crystal	symmetry	system	method	remark	result
aqueous-phase scission of the tin–oxygen bond in Sn(OH)₃-OSn(OH)₃ (a molecular model for SnO₂) by the HF₂⁻ ion	-	1 further explicit water, etchant at 1 mol/L, a path on which the metal first binds the new group	ωB97M-V/C-PCM//B3LYP-D4	this method missed its lab check; the metal has fewer neighbors than in many solids, so may react far more easily than its film; the metal may hold too few waters; with so few waters the separated reactants lie too high, so the etchant seems too reactive; ωB97M-V's barriers on metals are below measured ones; forms with a further bridge, which can be much lower, were left out	Δ‡G at 25 °C (greatest increase from the reactants or any preceding local minimum) 53.1 kJ/mol; log10 k (Eyring, per bond, k in s⁻¹, 25 °C, 1 M etchant) 3.5
indium zinc oxide (amorphous, 1 In per 3 Zn)	-	O atom (bonded to 1 In and 3 Zn; 3.31 Å from the defect) at an O vacancy holding two H (charge +2; as one H on metal and a hydroxyl; the missing O was bonded to 3 In and 1 Zn; nearest metals Zn at 2.1 Å, In at 2.1 Å, In at 2.2 Å, In at 2.7 Å and Zn at 2.8 Å)	r²SCAN	not checked against measurements; a learned potential made the glass; without the cell's charged background, about 0.2 eV higher per unit of positive charge; with the core hole its sign may differ	O 1s BE shift (initial state only) vs. mean O BE of the defect-free film 0.38 eV; initial-state O 1s core-level shift (CLS) from the same atom's binding energy in the pristine structure 0.31 eV
nickel monosilicide	Pnma	substrate-free layer, 2.34 nm thick, parallel to the (010) plane, 14 atomic layers, 300 K, current along [100]	r²SCAN	not checked against measurements	ballistic conductance per width G/W at -0.2 eV relative to the Fermi level 15.8 G₀/nm; ballistic conductance per width G/W at -0.1 eV relative to the Fermi level 16.2 G₀/nm; ballistic conductance per width G/W at +0.1 eV relative to the Fermi level 17.8 G₀/nm; ballistic conductance per width G/W at +0.2 eV relative to the Fermi level 19.1 G₀/nm
β-Si₃N₄(0001) with surface densities of 6.0 nm⁻² for NH₂ and 6.0 nm⁻² for NH	-	band of the rock of CH3 bonded to Si (the highest in wavenumber of 4 such; 2 modes per cell) at the reacting site after the step N-H* + SiMe3(NMe2) → N-SiMe2(NMe2)* + CH4, 1.5 nm² cell	GGA-PBEsol	not checked against measurements; the product may have lower forms	IR intensity per cell with the field normal to the surface 13 km/mol
monoclinic hafnia	-	Zr substituting for Hf, neutral	GGA-PBEsol	-	minimum zirconium–oxygen separation r_min 2.04 Å; k_stretch(Zr–O) for the nearest O 7.0 eV/Å²; distance between Zr and its 2nd closest neighboring O atom 2.05 Å; Zr–O stretching force constant for the 2nd nearest O atom 6.4 eV/Å²; 3rd shortest Zr–O interatomic distance 2.14 Å; spring constant for stretching between zirconium and the 3rd closest oxygen atom 4.2 eV/Å²
Ru(0001) at a terrace loading of 4.0 O/nm²	-	etch step *RuO + *O → RuO2(g) (the Ru is an adatom, and takes O from the terrace), 1.01 nm² cell	r2SCAN+rVV10	-	zero-point correction to the activation barrier -0.03 eV
a-SiO₂ functionalized with OH at 4.1 groups/nm²	-	C atom (in a molecule with no bond to the surface; bonded to O and Mo; one of 6 alike) of intact adsorbed Mo(CO)6, coverage 0.69 per nm²	HSE06 ΔSCF on r2SCAN+rVV10 geometries	its lab check passed, but had no case like this; one small patch, and a learned potential made the glass; the surface is metastable, as it has a lower form	C 1s binding energy (referenced to the vacuum level of the adsorbate-free surface, calibrated to one measured line) 293.16 eV
gas-phase ligand exchange Al(CH3CH(CH3)O)(CH3)2 + AlCl3 → Al(CH3CH(CH3)O)(CH3)Cl + Al(CH3)Cl2	-	-	collision theory for hard spheres 5 Å across	not checked against measurements; no saddle was found, and the real rate may be far lower; the pair may be trapped as a complex	upper-bound log₁₀[k∞(100 °C)/(cm³ molec⁻¹ s⁻¹)] -9.6; upper-bound log₁₀[k∞(200 °C)/(cm³ molec⁻¹ s⁻¹)] -9.5; upper-bound log₁₀[k∞(300 °C)/(cm³ molec⁻¹ s⁻¹)] -9.5; upper-bound log₁₀[k∞(400 °C)/(cm³ molec⁻¹ s⁻¹)] -9.4